Computed values

We ran r2SCAN+rVV10 on the band of the bend of SiH bonded to three Si (4 modes per cell) at the reacting site after the step SiH3CH3(g) → SiH3* + CH3* (at two bonded surface atoms (bare Si and bare Si)) on H/Si(110) (H-capped everywhere but the reacting site) (slab model with a cell area of 1.3 nm²) (remark: the product may have lower forms) and found that its harmonic vibrational frequency of the band's lowest mode is 608 cm-1 and its harmonic vibrational frequency of the band's highest mode is 647 cm-1. When the band of the wag of NH2 bonded to two Hf (2 modes per cell) at the reacting site after the step N-H* + HfCl4 → N-HfCl3* + HCl on aminated monoclinic HfO2(001) with 3.8 bridging NH2 and 3.8 bridging OH per nm² (slab model with a cell area of 1.1 nm²) is calculated with r2SCAN+rVV10 (remark: such values missed their lab check in r2SCAN+rVV10; the product may have lower forms), the harmonic vibrational frequency of the band's lowest mode is 796 cm-1, the harmonic vibrational frequency of the band's highest mode is 805 cm-1, the band position in the harmonic approximation with the electric vector perpendicular to the surface is 805 cm-1 and the infrared absorption wavenumber (harmonic approx., in-plane field) is 798 cm-1.